formula & space group & theory & result \\
\hline
Al$_2$CaGeO$_6$ & R$\bar{3}$ & r2SCAN & electron density-of-states effective mass 0.47 mₑ; effective density of states for electrons at room temperature 8e+18 cm^-3; gap to the next-higher conduction band 1.91 eV; hole mass 3.1 mₑ; valence band DOS mass 7.3 mₑ; 300 K effective density of valence-band states N$_V$ 5e+20 cm^-3 \\
CeTl$_2$NaI$_6$ & R3 & r²SCAN+U & E$_{hull}$ 31 meV per atom; volumetric mass density 4.88 g cm⁻³ \\